{"compound": "a-SiO2 slab with 4.1 surface OH per nm²", "system": "reaction O-H* + Ru(EtCp)2 → O-Ru(EtCp)* + EtCpH (Ru(EtCp)2 = bis(ethylcyclopentadienyl)ruthenium) at a full inhibitor layer of 1,3-dimethylimidazol-2-ylidene (bound by IMe + H* → C5H9N2*; 0.7 per nm²), surface cell area 1.45 nm²", "method": "HSE06-D3(BJ)//r2SCAN+rVV10", "remark": "not checked against measurements; one patch of a glass that a learned potential made; the slab has a lower form", "apparent barrier (transition state vs. separated reactants) [eV]": 1.16, "E_TS − E_IS, with the adsorbed state as initial state (IS) [eV]": 2.19, "final-state energy with products adsorbed, relative to reactants at infinite separation [eV]": 0.28, "ΔE_r for non-interacting reactants going to non-interacting products [eV]": 1.97}
{"compound": "clean W(110)", "system": "reaction Mo(NtBu)2(NMe2)2 → Mo(NtBu)(NMe2)2* + NtBu* (Mo(NtBu)2(NMe2)2 = bis(tert-butylimido)bis(dimethylamido)molybdenum) at a full inhibitor layer of acetic acid (bound by AcOH → C2H3O2* + ½ H2; 7.4 per nm²), less one molecule per cell,, surface cell area 1.48 nm²", "method": "rev-vdW-DF2//r2SCAN+rVV10", "remark": "not checked against measurements; a surface atom is drawn up, over an unknown barrier; from a constrained structure, not a true saddle; the inhibitors move aside, over an unknown barrier", "apparent barrier (transition state vs. separated reactants) [eV]": 8.17, "E_TS − E_IS, with the adsorbed state as initial state (IS) [eV]": 8.68, "E_TS(inhibited) − E_TS(uninhibited), each at its best site [eV]": 12.63}
{"compound": "OSG (SiCOH) with one methyl group per three Si atoms (modeled as Si30C10O55H30)", "system": "reaction Si-CH3 + NH3 → Si-NH2 + CH4 of one molecule with one Si-CH3 bond, minimum from a search over such bonds", "method": "r2SCAN+rVV10", "remark": "barely checked against measurements; the glass is a bond-switching model; probably about 0.2 eV too low, to judge by coupled cluster on molecules", "reaction barrier measured from the free molecule and the empty glass [eV]": 1.83}
{"compound": "hydroxylated monoclinic ZrO2(-111), with 4.5 bridging OH per nm²", "system": "reaction O-H* + Hf(NMe2)4 → O-Hf(NMe2)3* + HNMe2 (Hf(NMe2)4 = tetrakis(dimethylamido)hafnium) at a full inhibitor layer of (dimethylamino)trimethylsilane (bound by SiMe3(NMe2) + H* → SiC3H9* + C2H7N; 3.0 per nm²), less one molecule per cell,, 1.33 nm² cell", "method": "HSE06-D3(BJ)//r2SCAN+rVV10", "remark": "not checked against measurements", "apparent barrier (transition state vs. separated reactants) [eV]": -0.57, "E_TS − E_IS, with the adsorbed state as initial state (IS) [eV]": 0.45, "E_TS(inhibited) − E_TS(uninhibited), each at its best site [eV]": 2.13, "final-state energy with products adsorbed, relative to reactants at infinite separation [eV]": -1.32, "ΔE_r for non-interacting reactants going to non-interacting products [eV]": -1.47}
{"compound": "amorphous Si3N4 with 4.3 NH2 and 4.3 NH per nm²", "system": "reaction N-H* + WOCl4 → N-WOCl3* + HCl, 1.16 nm² cell", "method": "optB88-vdW//r2SCAN+rVV10", "remark": "r2SCAN+rVV10 missed its lab check on barriers; its edge-sharing tetrahedra may be unusually reactive; one patch of a glass that a learned potential made; the saddle may be that of another motion; the slab has a lower form", "apparent barrier (transition state vs. separated reactants) [eV]": -0.69}
{"compound": "bare Cu(111)", "system": "reaction [C6H13S]* + HfCl4 → Cl* + [C6H13S]HfCl3 at a full inhibitor layer of hexanethiol (bound by HexSH → C6H13S* + ½ H2; 6.1 per nm²), less one molecule per cell,, 1.48 nm² cell", "method": "optB88-vdW//r2SCAN+rVV10", "remark": "not checked against measurements; from a constrained structure, not a true saddle; the products lie above the transition state; the top may be a constrained point on the way into the layer", "apparent barrier (transition state vs. separated reactants) [eV]": 0.57}
{"compound": "amorphous Al2O3 with 7.2 OH per nm²", "system": "reaction [C2F3O2]* + Mo(CO)6 → [C2F3O2]Mo(CO)5* + CO at a full inhibitor layer of CF3COOH (bound by CF3COOH + OH* → C2O2F3* + H2O; 3.6 per nm²), less one molecule per cell,, 1.11 nm² cell", "method": "rev-vdW-DF2//r2SCAN+rVV10", "remark": "not checked against measurements; one patch of a glass that a learned potential made; the slab has a lower form", "apparent barrier (transition state vs. separated reactants) [eV]": 0.75, "E_TS − E_IS, with the adsorbed state as initial state (IS) [eV]": 1.53, "final-state energy with products adsorbed, relative to reactants at infinite separation [eV]": 0.54, "ΔE_r for non-interacting reactants going to non-interacting products [eV]": 0.76}
{"compound": "clean Co(0001)", "system": "reaction [C6H5N]H* + Ru(EtCp)2 → [C6H5N]Ru(EtCp)* + EtCpH (Ru(EtCp)2 = bis(ethylcyclopentadienyl)ruthenium) at a full inhibitor layer of aniline (bound by aniline → C6H6N* + ½ H2; 2.0 per nm²), less one molecule per cell,, surface cell area 1.47 nm²", "method": "rev-vdW-DF2//r2SCAN+rVV10", "remark": "not checked against measurements", "apparent barrier (transition state vs. separated reactants) [eV]": 1.43, "E_TS − E_IS, with the adsorbed state as initial state (IS) [eV]": 2.30, "final-state energy with products adsorbed, relative to reactants at infinite separation [eV]": 0.85, "ΔE_r for non-interacting reactants going to non-interacting products [eV]": -0.44}
{"compound": "Cu2O(100) with 5.6×10¹⁴ cm⁻² bridging OH (copper native oxide model)", "system": "reaction O-H* + Ru(tmm)(CO)3 → O-Ru(CO)3(tmm·H)* (Ru(tmm)(CO)3 = tricarbonyl(trimethylenemethane)ruthenium) at a full inhibitor layer of acetylacetone (enol) (bound by Hacac + OH* → C5H7O2* + H2O; 2.8 per nm²), surface cell area 1.43 nm²", "method": "HSE06-D3(BJ)//r2SCAN+rVV10", "remark": "not checked against measurements; a higher saddle may lie on the way; from a constrained structure, not a true saddle; the true top may be higher", "apparent barrier (transition state vs. separated reactants) [eV]": 2.66, "E_TS − E_IS, with the adsorbed state as initial state (IS) [eV]": 3.10, "E_TS(inhibited) − E_TS(uninhibited), each at its best site [eV]": 2.35}
{"compound": "pristine C54-TiSi2(001)", "system": "reaction [C2H3O2]* + Hf(NMe2)4 → NMe2* + [C2H3O2]Hf(NMe2)3* (Hf(NMe2)4 = tetrakis(dimethylamido)hafnium) at a full inhibitor layer of acetic acid (bound by AcOH → C2H3O2* + H*; 3.2 per nm²), less one molecule per cell,, surface cell area 1.57 nm²", "method": "r2SCAN+rVV10", "remark": "not checked against measurements; an unconfirmed saddle; the slab has a lower form", "apparent barrier (transition state vs. separated reactants) [eV]": -0.29, "E_TS − E_IS, with the adsorbed state as initial state (IS) [eV]": 1.40}
{"compound": "amorphous HfO2 with 6.7 OH per nm²", "system": "reaction O-H* + HfCl4 → O-HfCl3* + HCl at a full inhibitor layer of butylamine (bound by BuNH2 + OH* → C4H10N* + H2O; 4.2 per nm²), less one molecule per cell,, 1.19 nm² cell", "method": "HSE06-D3(BJ)//r2SCAN+rVV10", "remark": "not checked against measurements; an unconfirmed saddle; one patch of a glass that a learned potential made", "apparent barrier (transition state vs. separated reactants) [eV]": -1.09, "E_TS − E_IS, with the adsorbed state as initial state (IS) [eV]": 1.14, "E_TS(inhibited) − E_TS(uninhibited), each at its best site [eV]": 0.67}
{"compound": "TiN (100), bare", "system": "reaction [C2H3O2]* + HfCl4 → Cl* + [C2H3O2]HfCl3* at a full inhibitor layer of acetic acid (bound by AcOH → C2H3O2* + ½ H2; 5.6 per nm²), surface cell area 1.78 nm²", "method": "rev-vdW-DF2//r2SCAN+rVV10", "remark": "not checked against measurements; from a constrained structure, not a true saddle", "apparent barrier (transition state vs. separated reactants) [eV]": 1.16, "E_TS − E_IS, with the adsorbed state as initial state (IS) [eV]": 1.44}